| Formula | Symmetry | Case | Method | Remark | Result |
|---|---|---|---|---|---|
| B2 VRu | #221 | - | PET-OMat-S (machine-learned potential) | without LO-TO splitting | highest zone-center phonon 95 cm⁻¹ |
| SnSi$_2$P$_3$ | #1 | - | r²SCAN | - | hole mass (harmonic mean over directions) 0.367 m_e |
| Ag$_2$Cu$_3$ | #12 | - | MACE-MPA-0 (machine-learned potential) | - | bulk modulus 107 GPa |
| K$_2$TeBr$_4$I$_2$ | #87 | on the lattice of Rb2TeBr4I2 | HSE | - | theoretical smallest direct gap 2.887 eV |
| Zn$_2$PBr | #122 | -1.5% uniaxial strain along [001] | r²SCAN | - | mean transverse strain 0.594 % |
| MoPt$_3$Zn$_2$ | #123 | - | GGA-PBEsol | - | density of states within about 0.4 eV of the Fermi level 0.440 states/eV per atom |
| Ba$_2$Mg$_3$Zn | #166 | - | GGA-PBEsol | - | lowest optical phonon at the zone centre (negative if imaginary) 65.02 cm⁻¹ |
| Cd$_3$HgZnSTe$_4$ | #8 | - | GGA-PBEsol | doubtful: the gap is so narrow that the bands may be inverted | hole mass (harmonic mean over directions) 0.075 m_e |
| La2RuSe | R-3m | - | GGA-PBEsol | - | density of states within about 0.2 eV of the Fermi level 0.470 states/eV per atom; shear modulus (Hill average) 26.57 GPa; Young's modulus (Hill average) 70.96 GPa; elastic constant C11 108.6 GPa; elastic constant C12 47.95 GPa; elastic constant C13 56.91 GPa |
| InAlPSb | #25 | -3% biaxial strain in the (001) plane, other dimensions held | HSE | - | theoretical band gap 0.89 eV |
| orthorhombic PdGe | - | - | PBEsol+DMFT | - | largest lasting moment of a d shell in the paramagnet 0.000 μB; largest instantaneous moment of a d shell 0.778 μB; mass enhancement of the quasiparticles 1.015 |
| TaCrN | #129 | on the lattice of ZrCrN | HSE | - | theoretical band gap 0.00 eV |
| W3VSi2C6 | P3m1 | - | r²SCAN | - | density of states within about 0.4 eV of the Fermi level 0.475 states/eV per atom |
| Lu$_4$Ti$_2$MgZnN$_2$ | #139 | - | GGA-PBEsol | - | lowest optical phonon at the zone centre (negative if imaginary) -48.93 cm⁻¹ |
| Al$_4$AsSb$_3$ | #156 | - | GGA-PBEsol | - | lowest optical phonon at the zone centre (negative if imaginary) 39.57 cm⁻¹; mean lattice thermal conductivity at 300 K 21.94 W/(m K); lattice thermal conductivity across the c axis at 300 K 24.59 W/(m K); lattice thermal conductivity along the c axis at 300 K 16.64 W/(m K); mean lattice thermal conductivity at 300 K with a single isotope of each element 22.25 W/(m K) |
| Zn$_2$HgSTe$_2$ | #44 | - | GGA-PBEsol | without LO-TO splitting | highest zone-center phonon 246 cm⁻¹ |